DFT results

Q: What does PBEsol on HSE06 geometries give for a defect pair of a substitutional zirconium impurity at the silicon site and a silicon vacancy in α-quartz SiO₂ (charge -1, spin 1/2, about C1 symmetry, nucleus: O with 1 O at 1.32 Å and 1 Zr at 2.42 Å, part of the defect and with the most spin)?
A: The isotropic ¹⁷O hyperfine coupling a is -23.3 MHz, the axial ¹⁷O hyperfine coupling b (A∥ = a + 2b) is -100 MHz, the quadrupole coupling eQVzz/h of ¹⁷O is 16.5 MHz and the net spin on the atom (in its Voronoi cell) is 0.592 electrons.